Q: What does MACE-MPA-0 (machine-learned potential) give for a neutral Al vacancy in delta-AlLiO2 (40-atom simulation cell, with respect to the elemental phases)?
A: The formation energy is 11.66 eV.

Q: What does PBEsol+D3(BJ) give for a neutral Cd vacancy (site 3 of 5) in Cd5STe5Zn (space group Pmm2) (24-atom simulation cell, with respect to the elemental phases) (remark: doubtful: it includes the strain energy of another functional's geometry)?
A: The formation energy is 2.58 eV.

Q: What does GGA-PBEsol give for a neutral Ag vacancy (7-fold site) in Ag8BaTe6 (space group R-3) (30-atom simulation cell, with respect to the elemental phases)?
A: The formation energy is 0.27 eV.

Q: What does HSE give for a neutral Ti vacancy in Co3CuTaTi (space group R3m) (24-atom simulation cell, with respect to the elemental phases) (remark: doubtful: it includes the strain energy of another functional's geometry)?
A: The formation energy is -4.74 eV.

Task: estimate the HSE result for a neutral Mg vacancy (8-fold site) in ordered Mg0.8Zn0.2Rh (space group P4/mmm) (40-atom simulation cell, with respect to the elemental phases) (remark: doubtful: it includes the strain energy of another functional's geometry).
Answer: formation energy 3.77 eV

Task: estimate the HSE result for a neutral As vacancy (site 1 of 4) in As4GaIn4Sb (space group Cm) (30-atom simulation cell, with respect to the elemental phases) (remark: doubtful: it includes the strain energy of another functional's geometry).
Answer: formation energy 3.05 eV

Task: estimate the SOGGA11 result for a neutral O vacancy (site 3 of 5) in NaBaScSi2O7 (space group P21/m) (24-atom cell, from the pure elements).
Answer: formation energy 5.30 eV

Task: estimate the r²SCAN result for a neutral Pd vacancy (site 2 of 3) in CaPd4Sb3Sr2 (space group P-4m2) (30-atom simulation cell, with respect to the elemental phases).
Answer: formation energy 0.92 eV

Q: What does r2SCAN+rVV10 give for a neutral F vacancy (5-fold site) in CrF5Rb2 (space group P4/mmm) (32-atom simulation cell, with respect to the elemental phases)?
A: The formation energy is 5.43 eV.

Task: estimate the r²SCAN result for neutral interstitial La in La3S2Se (space group P-3m1) (24-atom simulation cell, with respect to the elemental phases).
Answer: formation energy 5.03 eV

Q: What does GGA-PBEsol give for a neutral Pd vacancy in Ba2PdSe (space group R-3m) (28-atom simulation cell, with respect to the elemental phases)?
A: The formation energy is 0.20 eV.

Q: What does r²SCAN give for a neutral Au vacancy in Au2Pd7 (space group P-31m) (27-site supercell, μ_Au at the Au-rich limit)?
A: The formation energy is 1.35 eV.

Q: What does r²SCAN give for a neutral Al vacancy in Al2O6W (space group P-31m) (27-atom simulation cell, with respect to the elemental phases)?
A: The formation energy is 12.37 eV.

Task: estimate the GGA-PBEsol result for a neutral Y-on-K antisite (site 1 of 2) in K2YSbS4 (space group P2/m) (32-atom cell, from the pure elements).
Answer: formation energy 0.18 eV

Task: estimate the r²SCAN result for a neutral Rh vacancy (7-fold site) in Cu2Rh7Sr3 (space group C2/m) (36-atom simulation cell, with respect to the elemental phases).
Answer: formation energy 1.21 eV

Q: What does TM give for a neutral N interstitial in monoclinic C5V6 (space group C2/m) (33-site supercell, μ_V at the V-rich limit) (remark: doubtful: it includes the strain energy of another functional's geometry)?
A: The formation energy is -0.34 eV.